Simulation summary

compound & system & theory & remark & result \\
\hline
aqueous cleavage of the Al-O bond of Al(OH)2(H2O)-OSi(OH)3 (a cluster model of a silicate of Al) by NH2OH (by its O) & 1 M etchant, 3 more waters treated explicitly, bond from the metal to the incoming group forms first & LC-ωPBE-D3(BJ)/SMD//B3LYP-D4 & this method missed its lab check; includes the metal's uptake of water; the metal may hold too few waters; forms with a further bridge, which can be much lower, were left out & Gibbs free energy of the reactant complex relative to the separated reactants at 25 °C -28.9 kJ mol⁻¹; ΔG$_{TS1}$ relative to the sum of the isolated reactants (Al–O bond making, T = 25 °C) 13.1 kJ mol⁻¹; Gibbs free energy of the first intermediate (bond intact, new non-water ligand on the metal) relative to the separated reactants at 25 °C -24.8 kJ mol⁻¹; free energy of the second transition state (2 hydrogen transfers) with respect to the isolated reactants at 25 °C 25.8 kJ mol⁻¹; free energy of intermediate 2, with the bond unbroken and a new non-aqua ligand on the metal centre, relative to the isolated reactants at 25 °C 4.5 kJ mol⁻¹; ΔG‡ for Al-O bond cleavage via TS3 measured from the separated reactants at 25 °C 12.1 kJ mol⁻¹ \\
aqueous cleavage of the Si-O bond of C6H18O3Si3 (SMILES C[Si]1(C)O[Si](C)(C)[O:2][Si:1](C)(C)O1, between its mapped atoms) by OH⁻ & 3 additional explicit water molecules, 1 M etchant, associative mechanism & LC-ωPBE-D3(BJ)/SMD//B3LYP-D4 & this method missed its lab check & Gibbs free energy of the reactant complex relative to the separated reactants at 25 °C 44.1 kJ mol⁻¹; ΔG$_{TS1}$ relative to the sum of the isolated reactants (Si–O bond making, T = 25 °C) 72.9 kJ mol⁻¹; relative Gibbs energy of the intermediate adduct (25 °C, separated reactants taken as zero) 61.1 kJ mol⁻¹; free energy of the second transition state (Si–O bond breaking) relative to the isolated reactants at 25 °C 71.1 kJ mol⁻¹; G(product complex) − G(separated reactants) at 25 °C 5.1 kJ mol⁻¹ \\
Hf–O bond scission in Hf(OH)$_3$-OHf(OH)$_3$, a molecular model of HfO$_2$, via acidic hydrolysis with H$_3$O⁺ in water & 1 M etchant, +3 explicit H2O, hydrolytic cleavage & LC-ωPBE-D3(BJ)/SMD//B3LYP-D4 & this method missed its lab check; includes the metal's uptake of water; the metal may hold too few waters; forms with a further bridge, which can be much lower, were left out & Gibbs free energy of the reactant complex relative to the separated reactants at 25 °C -133.4 kJ mol⁻¹; transition-state Gibbs energy with respect to the separated reactants (Hf–O scission, 25 °C) -65.8 kJ mol⁻¹; G(product complex) − G(separated reactants) at 25 °C -86.9 kJ mol⁻¹ \\
acid-assisted hydrolytic rupture of the Si–F bond in Si(SiH$_3$)$_3$–F (a cluster mimicking halogen-etched silicon) by the H$_3$O⁺ ion in aqueous media & 1 further explicit water, etchant at 1 mol/L, direct path with no adduct & PBE0-D3(BJ)/SMD//B3LYP-D4 & this method missed its lab check; with so few waters the separated reactants lie too high, so the etchant seems too reactive & Gibbs free energy of the reactant complex relative to the separated reactants at 25 °C 30.7 kJ mol⁻¹; G(product complex) − G(separated reactants) at 25 °C 71.7 kJ mol⁻¹ \\
OH⁻-induced Ge–Ge cleavage of GeH(OH)$_2$-GeH$_3$ in water (cluster model for Ge) & 3 additional explicit water molecules, 1 M etchant, associative mechanism & ωB97M-V/C-PCM//B3LYP-D4 & this method missed its lab check & Gibbs free energy of the reactant complex relative to the separated reactants at 25 °C 8.1 kJ mol⁻¹; ΔG$_{TS1}$ relative to the sum of the isolated reactants (Ge–O bond making, T = 25 °C) 31.0 kJ mol⁻¹; ΔG of the first intermediate (adduct) vs. separated reactants at 25 °C 13.5 kJ mol⁻¹; free energy of the second transition state (Ge–Ge bond breaking) with respect to the isolated reactants at 25 °C 43.4 kJ mol⁻¹; ΔG of the second intermediate vs. separated reactants (bond broken, new group bound to the center, 25 °C) 32.6 kJ mol⁻¹; free energy of the third activated complex (H transfer) relative to the sum of the individual reactant free energies at 25 °C 60.3 kJ mol⁻¹ \\
Si–N bond cleavage by aqueous HF$_2$⁻ in the silicon nitride cluster model SiF$_3$-NHSiH$_3$ & no further explicit waters, etchant at 1 mol/L, associative path & PBE0-D3(BJ)/SMD//B3LYP-D4 & this method missed its lab check; with so few waters the separated reactants lie too high, so the etchant seems too reactive & Gibbs free energy of the reactant complex relative to the separated reactants at 25 °C 10.0 kJ mol⁻¹; ΔG$_{TS1}$ relative to the sum of the isolated reactants (Si–F bond making, T = 25 °C) 17.0 kJ mol⁻¹; ΔG of the first intermediate (adduct) vs. separated reactants at 25 °C -26.6 kJ mol⁻¹; free energy of the second transition state (Si–F bond formation and hydrogen transfer) with respect to the isolated reactants at 25 °C 11.7 kJ mol⁻¹; ΔG(separated reactants → adduct Int2) at 25 °C -88.2 kJ mol⁻¹; G(product complex) − G(separated reactants) at 25 °C -66.9 kJ mol⁻¹ \\
the aqueous cleavage of the Si-N bond of Si(OH)3-NHSiH3 (a cluster model of silicon nitride) by water & 3 further explicit waters, in pure water, associative path & PBE0-D3(BJ)/SMD//B3LYP-D4 & this method missed its lab check & Gibbs free energy of the reactant complex relative to the separated reactants at 25 °C 7.0 kJ mol⁻¹; ΔG‡(TS1) relative to separated reactants (Si–O formation + 2 H transfers, 25 °C) 83.7 kJ mol⁻¹; relative Gibbs energy of the intermediate adduct (25 °C, separated reactants taken as zero) 27.6 kJ mol⁻¹; G(product complex) − G(separated reactants) at 25 °C -23.9 kJ mol⁻¹ \\
H$_3$O⁺-promoted hydrolysis of the Si–N bond of the Si3N4 model cluster Si(OH)$_3$-NH$_2$ in water & no further explicit waters, etchant at 1 mol/L, associative path & LC-ωPBE-D3(BJ)/SMD//B3LYP-D4 & this method missed its lab check; with so few waters the separated reactants lie too high, so the etchant seems too reactive & Gibbs free energy of the reactant complex relative to the separated reactants at 25 °C -70.2 kJ mol⁻¹; ΔG$_{TS1}$ relative to the sum of the isolated reactants (Si–O bond making, T = 25 °C) -64.1 kJ mol⁻¹; relative Gibbs energy of the intermediate adduct (25 °C, separated reactants taken as zero) -66.6 kJ mol⁻¹; ΔG(TS2, Si–N cleavage + H transfer) vs. separated reactants at 25 °C 6.7 kJ mol⁻¹; G(product complex) − G(separated reactants) at 25 °C -137.1 kJ mol⁻¹ \\
the aqueous cleavage of the Si-P bond of SiH2(OH)-PH2 (a cluster model of phosphorus-doped silicon) by HF & 3 further explicit waters, etchant at 1 mol/L, associative path & r2SCAN-D4/SMD//B3LYP-D4 & this method missed its lab check & Gibbs free energy of the reactant complex relative to the separated reactants at 25 °C 20.5 kJ mol⁻¹; ΔG‡(TS1) relative to separated reactants (Si–F formation + 2 H transfers, 25 °C) 47.0 kJ mol⁻¹; relative Gibbs energy of the intermediate adduct (25 °C, separated reactants taken as zero) 44.8 kJ mol⁻¹; G(product complex) − G(separated reactants) at 25 °C -64.8 kJ mol⁻¹ \\
Si(OH)-NH + H$_3$PO$_4$ reaction (aq, Si–N cleavage, corner site of the Si$_4$(NH)$_6$ cage model of silicon nitride, other corners bearing H) & 3 additional explicit water molecules, 1 M etchant, associative mechanism & r2SCAN-D4/SMD//B3LYP-D4 & this method missed its lab check & Gibbs free energy of the reactant complex relative to the separated reactants at 25 °C -26.8 kJ mol⁻¹; ΔG$_{TS1}$ relative to the sum of the isolated reactants (Si–O bond making, T = 25 °C) -10.7 kJ mol⁻¹; relative Gibbs energy of the intermediate adduct (25 °C, separated reactants taken as zero) -34.6 kJ mol⁻¹; free energy of the second transition state (Si–N bond breaking) relative to the isolated reactants at 25 °C -23.5 kJ mol⁻¹; G(product complex) − G(separated reactants) at 25 °C -136.0 kJ mol⁻¹ \\
Si–O bond cleavage by aqueous F⁻ in the low-k organosilicate cluster model Si(CH$_3$)(OH)$_2$-OSi(OH)$_3$ & 3 additional explicit water molecules, 1 M etchant, associative mechanism & ωB97M-V/C-PCM//B3LYP-D4 & this method missed its lab check & Gibbs free energy of the reactant complex relative to the separated reactants at 25 °C -5.1 kJ mol⁻¹; ΔG$_{TS1}$ relative to the sum of the isolated reactants (Si–F bond making, T = 25 °C) 42.0 kJ mol⁻¹; relative Gibbs energy of the intermediate adduct (25 °C, separated reactants taken as zero) 25.5 kJ mol⁻¹; free energy of the second transition state (Si–O bond breaking) relative to the isolated reactants at 25 °C 57.0 kJ mol⁻¹; G(product complex) − G(separated reactants) at 25 °C 34.2 kJ mol⁻¹ \\
hydrolytic Si–N scission mediated by aqueous H$_3$PO$_4$ in a Si(NHSiH$_3$)(OH)$_2$-NHSiH$_3$ cluster representing silicon nitride & 3 additional explicit water molecules, 1 M etchant, associative mechanism & ωB97M-V/C-PCM//B3LYP-D4 & this method missed its lab check & Gibbs free energy of the reactant complex relative to the separated reactants at 25 °C 25.8 kJ mol⁻¹; ΔG$_{TS1}$ relative to the sum of the isolated reactants (Si–O bond making, T = 25 °C) 55.9 kJ mol⁻¹; ΔG of the first intermediate (adduct) vs. separated reactants at 25 °C 38.2 kJ mol⁻¹; ΔG(separated reactants → adduct Int2) at 25 °C 31.0 kJ mol⁻¹; free energy of the third activated complex (H transfer) relative to the sum of the individual reactant free energies at 25 °C 44.5 kJ mol⁻¹; Gibbs free energy change for forming the third intermediate (adduct) from the isolated reactants at 25 °C 7.4 kJ mol⁻¹ \\